Computed values

## ordered WS0.5Se0.5Te (space group P3m1), sulfur-site chlorine, 1 in every 4 substituted
SOGGA results
remark: doubtful: it includes the strain energy of another functional's geometry
ΔE_sub: 1.5 eV

## In2Ga4N5As (space group P3), neutral gallium-site vacancy (4-fold site), 36-atom host supercell, chemical potentials taken from the elemental phases
MACE-MPA-0 (machine-learned potential) results
formation enthalpy: 4.4 eV